Computed values

GGA-PBE predicts that MoTiN [Cmmm] has a ΔH<sub>f</sub> of -0.8 eV atom⁻¹.

GGA-PBEsol predicts that SnTiPb<sub>2</sub>O<sub>6</sub> [P4/mmm] has a ΔH<sub>f</sub> of -1.9 eV atom⁻¹.

PET-OMAD-S (machine-learned potential) predicts that 24R-SiC has a ΔH<sub>f</sub> of -0.3 eV atom⁻¹. As measured, SiC (phase not stated) has a formation enthalpy of -65.3 kJ/mol, or -0.338 eV/atom (298 K).

PBE+U gives In<sub>16</sub>NiPt<sub>6</sub>Eu<sub>2</sub> [Cmmm] a ΔH<sub>f</sub> of -0.5 eV atom⁻¹.